Computed values

* amorphous SiO2 with 1.4 free OH groups per square nanometre, reaction Si* + Hacac(g) → Si(acac)* + H* (on O) at a top Si atom (originally bonded to 4 O), cell area 1.45 nm²: RPBE//r2SCAN+rVV10 (remark: not checked against measurements; another Si also takes a fifth neighbour, which the equation doesn't show; one patch of a glass that a learned potential made; the site is in a strained three-membered ring; the surface is metastable, as it has a lower form) reaction energy of the ligand's uptake -0.57 eV